{"formula": "SrPt2InSi", "sg": "P4/nmm, tetragonal", "xc": "r²SCAN", "remark": "metallic, and in good metals electrons carry most of the heat", "Pugh's ratio B/G": 3.89, "vl [km/s]": 3.83, "transverse sound velocity [km/s]": 1.68, "Debye-averaged speed of sound [km/s]": 1.89, "TD [K]": 206, "κph,min [W/m-K]": 0.53}
{"formula": "LaPt4Zn2Al", "sg": "R-3m, rhombohedral", "xc": "r²SCAN", "average Bader volume of La [Å^3]": 21.3, "average Bader volume of Pt [Å^3]": 22.6, "average Bader volume of Zn [Å^3]": 11.8, "average Bader volume of Al [Å^3]": 4.7}
{"formula": "La4CeTh3N8", "sg": "R-3m", "xc": "r²SCAN", "volume [Å³ per atom]": 18}
{"formula": "Ti3Pd3Ge2Si", "sg": "P-62m, hexagonal", "xc": "r²SCAN", "nearest-neighbour bond length d(Pd–Si) [Å]": 2.47, "nearest-neighbour bond length d(Pd–Ge) [Å]": 2.50, "nearest-neighbour bond length d(Ti–Si) [Å]": 2.69}
{"formula": "SrMgAlSn2", "sg": "I-4m2, tetragonal", "case": "Mössbauer signal from 119Sn nuclei", "xc": "r²SCAN", "isomer shift (IS) at the Sn site relative to CaSnO3 or SnO2 [mm/s]": 2.12, "Mössbauer quadrupole splitting of tin [mm/s]": 1.47, "Sn-site Vzz [×10²¹ V/m²]": -16.3, "(Vxx − Vyy)/Vzz at the Sn site": 0.76}
{"formula": "Ba3La2Ti2Nb2O15", "sg": "P-3m1", "xc": "r²SCAN+SOC", "valence-band spin-splitting energy [meV]": 0.00, "spin-splitting parameter α of the valence band [eV Å]": 0.00, "spin-orbit-induced spin splitting in the conduction band [meV]": 0.00, "spin-splitting coefficient α for conduction electrons [eV Å]": 0.00}
{"formula": "SrPdGa4", "sg": "Cmcm, orthorhombic", "xc": "r²SCAN", "unscreened plasma frequency [eV]": 4.61, "rms electron group velocity at EF [×10⁵ m/s]": 7.09, "interconnect figure of merit ρλ [×10⁻¹⁶ Ω m²]": 17.7, "minimum plasma frequency [eV]": 3.82, "Drude plasma energy (maximum over directions) [eV]": 5.45, "product of resistivity and electron mean free path along the most favourable axis [×10⁻¹⁶ Ω m²]": 12.8}
{"formula": "CrMnRhSi", "sg": "F-43m, cubic", "xc": "r²SCAN", "calculated bandgap energy [eV]": 0.0}
{"formula": "RbPbCrF6", "sg": "P3, trigonal", "xc": "r²SCAN+U", "magnetic polarization J [T]": 0.25}
{"formula": "La3Pd2Zn2Si4", "sg": "Immm", "xc": "r²SCAN", "R(450 nm) [%]": 50, "R(550 nm) [%]": 50, "R(633 nm) [%]": 45, "R(650 nm) [%]": 45}
{"formula": "V14WAl", "sg": "Cmmm, orthorhombic", "xc": "r²SCAN", "average Bader volume of V [Å^3]": 13.1, "average Bader volume of W [Å^3]": 21.6, "average Bader volume of Al [Å^3]": 14.2}
{"formula": "Y5SiSe4", "sg": "I4/m, tetragonal", "xc": "r²SCAN", "bulk modulus B0 [GPa]": 79}
{"formula": "Sc2RuRh", "sg": "Fm-3m, cubic", "xc": "r²SCAN", "nearest-neighbour bond length d(Sc–Rh) [Å]": 2.77, "nearest-neighbour bond length d(Sc–Ru) [Å]": 2.77}
{"formula": "LaPtIn", "sg": "P-62m, hexagonal", "xc": "r²SCAN", "volume [Å³ per atom]": 24}
{"formula": "Hf3V8W", "sg": "P3m1, trigonal", "xc": "r²SCAN", "Fermi-level density of states [per eV per atom]": 1.53}
{"formula": "YNb3S6", "sg": "P63/mcm", "xc": "r²SCAN", "average Bader volume of Y [Å^3]": 15.0, "average Bader volume of Nb [Å^3]": 13.4, "average Bader volume of S [Å^3]": 24.5}